Within r2SCAN meta-GGA, Ta3SiBi2 in Cm is found to have a mass per unit volume of 11.64 g/cc, an energy relative to the most stable decomposition products of 91 meV per atom, a cohesive energy E$_c$ of 5.75 eV/atom and an electronic density of states at the Fermi level N(E$_F$) of 0.47 per eV per atom. Within GW (G₀W₀@r2SCAN), CsAg(NO$_3$)F in P-6m2, #187 is found to have a calculated band gap of 5.06 eV.